[DFT-LDA] Ta₂WS₅Se in No. 8, 2D sheet, 2 monolayers: N(E) within ~0.2 eV of EF = 0.578 states/eV per atom
[GGA-PBEsol] Rh6NiAl5 in Cmmm, Sn substituting for Al (site 1 of 3), 1 in 15: a-axis lattice constant = 4.214 Å, lattice parameter b = 12.64 Å, c-axis length = 5.923 Å, average of the 8 shortest interatomic distances from the doping site = 2.631 Å, per-atom volume change ΔV/V0 = 1.465 %
[SCAN] NaNbS₆ in No. 9, neutral He in an interstitial position, 32-atom cell, μi = μi(pure element) (remark: doubtful: it includes the strain energy of another functional's geometry): formation enthalpy = 0.20 eV
[HSE06+D3] CuP₂BiSe₆ in No. 148: a-axis lattice constant = 6.564 Å, c-axis length = 41.33 Å, crystal density = 5.221 g cm⁻³, mean nearest-neighbour (NN) spacing = 2.277 Å, average layer spacing d_avg = 6.889 Å
[r²SCAN+D3(BJ)] 1T-HfSe2 in P-3m1, I substituting for Se, 1 in 18: substitutional energy = 0.61 eV
[DSH] tetragonal SiS2 in I-42d, Ge substituting for Si, 1 in 16: theoretical largest Eg near the Fermi energy = 4.952 eV, theoretical energy separation between the highest filled and lowest empty states = 4.952 eV
[rVV10] Sc₂Se₃ in No. 166: theoretical VBM–CBM gap = 1.15 eV [observed: Sc2Se3 (Fddd): band gap = 2.13 eV]
[r²SCAN+SOC] HfTiBi(001) surface in No. 62, 9.1 Å slab (remark: doubtful: it includes the strain energy of another functional's geometry): surface energy γ = 1.25 J m-2
[PET-OMat-S (machine-learned potential)] Ag3Ga2AlSe6 in I-4, Cd substituting for Ga (site 2 of 3), 1 in 4: substitutional energy = 0.66 eV
[r²SCAN] Ag2HgGeSSe3 in Cm, (010) surface, 12.4 Å film: theoretical VBM–CBM gap = 1.06 eV
[r²SCAN+D3(BJ)] Sb4STe5 in Cm, sheet, 1 layer: E_form = -0.08 eV per atom
[HSE] SnSi₃Se₈ in No. 5: compression modulus = 19 GPa
[HSE] cubic AlP: compression modulus = 91 GPa [observed: bulk modulus = 95 GPa]
[HSE] BaRhSbO₆ in No. 149, substitutional Pt impurity at the Rh site, 1 of 6 replaced: theoretical largest Eg near the Fermi energy = 1.015 eV, total spin moment per cell = 11 Bohr magnetons, maximum site-projected spin moment = 1.199 Bohr magnetons
[GGA-PBEsol] TiVMoCo(110) surface in No. 216, 4.2 Å slab: work function = 4.33 eV
[r²SCAN+D4] Ga₇P₃As₄ in No. 160, neutral As-on-Ga antisite (site 1 of 7), 42 atoms per supercell: theoretical largest Eg near the Fermi energy = 0.403 eV, theoretical energy separation between the highest filled and lowest empty states = 0.403 eV
[HSE] MgCdTe₂(112̄0) surface in No. 160, 9.2 Å slab: surface energy γ = 0.28 J m-2
[TASK] Y₂ScGaN₄ in No. 12, neutral Y self-interstitial, 32 atoms per supercell: theoretical largest Eg near the Fermi energy = 1.472 eV, theoretical energy separation between the highest filled and lowest empty states = 0.000 eV
[HSE] Cd₅Zn₃Se₂Te₆ in No. 160, neutral Se self-interstitial, 48-atom cell, μi = μi(pure element) (remark: doubtful: it includes the strain energy of another functional's geometry): formation enthalpy = 0.90 eV
[r²SCAN] GaAl2P2Sb in Cm, (010) surface, 10.0 Å film: surface energy γ = 0.76 J m-2
[GGA-PBEsol] Hf₃ZrFe₄ in No. 123: volume = 15.0 Å3/atom
[HSE] Y₂GaAu in No. 38 (remark: doubtful: the cell and its end members may not have kept one structure): energy relative to the composition-weighted average of YGa and YAu in their Cmcm forms = 22.34 meV/atom
[GGA-PBEsol] C54 TiGe₂(010) surface in No. 70, 10.7 Å slab: work function = 4.62 eV
[optB88-vdW] TaTi₂Sn₂Se₁₀ in No. 156, substitutional As impurity at the Se site (site 9 of 10), 1 of 30 replaced (remark: doubtful: it includes the strain energy of another functional's geometry): substitutional energy = 1.28 eV
[N12] Ba₂LuWO₆ in No. 225: theoretical VBM–CBM gap = 0.00 eV
[HSE] KTl₂Br₃ in No. 71 (remark: doubtful): me* = 0.48 m_e
[TASK] hexagonal Laves phase Be₂Re: N(E) within ~0.4 eV of EF = 0.284 states/eV per atom
[GGA-PBEsol] CaRhBi in No. 62: volume = 22.5 Å3/atom
[SCAN] Pb₂HfSnO₆ in No. 146, substitutional Ga impurity at the Pb site (site 1 of 2), 1 of 6 replaced: total spin moment per cell = 1 Bohr magnetons, maximum site-projected spin moment = 0.417 Bohr magnetons
[HSE] BeP2 in C2/c, Cl substituting for Be (site 2 of 2), 1 in 8 (remark: doubtful: it includes the strain energy of another functional's geometry): substitutional energy = 3.77 eV
[GGA-PBEsol] Y₃CoTe(110) surface in No. 11, 13.8 Å slab: theoretical VBM–CBM gap = 0.00 eV
[AM05] In₄P₂AsSb in No. 8, substitutional S impurity at the As site (site 2 of 2), 1 of 4 replaced (remark: doubtful: it includes the strain energy of another functional's geometry): substitutional energy = -0.01 eV